DFT results

Calculations on O on C's site with added H near the interface of SiO2 on 4H-SiC(11-20) (2.5 Å into the 4H-SiC from interface 1) with TASK (remark: one site in one model; a metastable level in HSE06; the same calculation in HSE06 missed its lab check) yield an ε(+1/0) − E$_{VBM}$, 4H-SiC of 2.90 eV and an ε(0/-1) − E$_{VBM}$, 4H-SiC of 1.98 eV.